DFT results

## MgHf12Al3 [P4/mmm, #123], neutral Hf vacancy (V_Hf) (site 2 of 5), 32-atom cell
r2SCAN results
average outward breathing displacement of the defect's nearest neighbours: -0.043 Å
greatest distance moved by any host atom: 0.108 Å

## Cd3Hg4Te7 [Cm]
PBEsol results
theoretical occupied-unoccupied gap: 0.000 eV

## Mg3Pt12Ag [P4/mmm, #123], neutral Pt vacancy (V_Pt) (site 3 of 5), 32-atom cell
HISS results
mean density of states in a window of roughly ±0.4 eV centred on EF: 0.565 states/eV per atom

## Ni4Br5Cl3 [P1, #1]
Hartree-Fock results
remark: doubtful: it includes the strain energy of another functional's geometry
E_mix (ref. NiCl2 and NiBr2, both P21/c): 0.123 meV/atom

## Ni2AuCuSn4 [P-3m1, #164]
PBEsol results
remark: without LO-TO splitting
highest-frequency Γ mode without LO–TO splitting: 241 cm⁻¹

## Ca2LaSbO6 [P21/c], (001) surface, 4.1 Å film
HISS+SOC results
theoretical bandgap: 3.58 eV

## orthorhombic SnS [Pnma, #62], Br at the S position (Br_S), 1 in 16
PET-MAD-S 1.6 (machine-learned potential) results
substitution energy E_sub: 0.06 eV

## LaCuZnGa2(100) surface [I-4m2, #119], 6.4 Å film
r2SCAN results
work function φ: 3.74 eV

## Ba2ZnAl(11-20) surface [R3m, #160], 4.5 Å film
PBEsol results
work function φ: 2.58 eV

## AsP3 [Cm, #8], freestanding sheet, 2 layers
MVS results
remark: doubtful
electron affinity: 4.65 eV

## Sn3Ge2 [Imma, #74]
r2SCAN results
transverse acoustic velocity vT in polycrystalline form: 2.331 km/s
elastic Debye temperature θD: 247.6 K

## Sn3S4Se2 [R3, #146], freestanding sheet, 2 layers
HISS results
remark: doubtful
electron affinity: 4.88 eV

## AgSbS2(100) surface [P2/c, #13], 9.8 Å film
r2SCAN results
surface energy σ: 0.17 J/m²

## Mn6N [C2/m]
LDA results
mean density of states in a window of roughly ±0.4 eV centred on EF: 1.183 states/eV per atom

## Ta12Ag2Ir13 [Cm, #8], close pair
PET-OMAD-S (machine-learned potential) results
remark: doubtful: the cells may differ in a second way, such as a distortion that only some of them made, so their differences needn't come from the stated change
pair interaction energy E_int (negative values indicate attraction): 0.082 eV

## Fe3CoNi [R3m, #160]
EAM (force field) results
remark: not the ground state
elastic modulus C44: 38.06 GPa
Poisson's ratio (Voigt–Reuss–Hill average): 0.365
polycrystalline longitudinal elastic wave velocity vl: 4.833 km/s
transverse acoustic velocity vT in polycrystalline form: 2.225 km/s
elastic Debye temperature θD: 332.0 K

## Ca4AuAg2In [R-3m, #166]
HSE03 results
mean density of states in a window of roughly ±0.4 eV centred on EF: 0.504 states/eV per atom

## Mg6Hg4SeSTe8 [Pm, #6]
HSE06 results
ρ: 5.309 g/cm3
mean nearest-neighbour distance: 2.735 Å
a-axis lattice constant: 7.812 Å
unit-cell parameter b: 4.531 Å
lattice parameter c: 18.56 Å
conventional unit-cell parameter β: 97.91 degrees

## Sn2STe [Pmc2_1, #26]
PBEsol results
theoretical occupied-unoccupied gap: 0.093 eV
theoretical largest energy gap near the Fermi level: 0.283 eV

## CuC4NH3I [P-1, #2], Au at the Cu position (Au_Cu), 1 in 4
r²SCAN+rVV10 results
remark: doubtful: it includes the strain energy of another functional's geometry
substitution energy E_sub: 0.79 eV

## Ca3W2N6(101) surface [I4/mmm, #139], 11.4 Å film
LDA results
electron affinity: 3.48 eV

## Sc6PTe3Se2 [C2/m, #12], neutral Te vacancy (V_Te) (site 1 of 2), 36-atom cell, from the pure elements
PBEsol results
E_form: 3.34 eV

## Be2Zn3SSe4 [I-4m2, #119], neutral Be self-interstitial (Be_i), 50-atom cell
DD-r²SCANH results
theoretical largest energy gap near the Fermi level: 1.816 eV
theoretical occupied-unoccupied gap: 1.816 eV

## CsKO8Cl2 [R-3m]
r2SCAN results
compression modulus: 17 GPa

## Tl3OAt [P6_3/mmc, #194], neutral At vacancy (V_At), 30-atom cell, from the pure elements
r2SCAN results
E_form: 2.77 eV

## La4Fe3CoSn4N4 [I-42m]
HSE06 results
total magnetic moment per atom: 0.55 μ_B/atom

## Y3RhPd2InSn2 [Amm2, #38]
r2SCAN results
a-axis lattice constant: 3.738 Å
unit-cell parameter b: 13.40 Å
lattice parameter c: 7.700 Å
ρ: 8.051 g/cm3
mean nearest-neighbour distance: 2.861 Å
closest atom–atom distance: 2.723 Å

## Sr2Ca2SiGe [Imma, #74]
r2SCAN results
formation energy from the elements: -0.58 eV per atom

## Ba3Sr3Au4Zn4As8 [C2/m, #12]
PBEsol results
E_mix (ref. Ba3Au2Zn2As4 and Sr3Au2Zn2As4, both P-3m1): 6.418 meV/atom

## KNaHg2Br6(11-20) surface [R-3, #148], 3.6 Å film
HSE12+SOC results
theoretical minimum direct band gap: 4.356 eV

## In5As4Sb(100) surface [Imm2, #44], 4.4 Å film
r2SCAN results
mean nearest-neighbour distance: 2.613 Å
vertical distance between the film's topmost and bottommost nuclei: 3.424 Å
closest atom–atom distance: 2.590 Å

## LaYAl2O6 [Imm2]
vdW-DF-cx results
remark: doubtful
direction-averaged hole mass mh (harmonic mean): 1.032 mₑ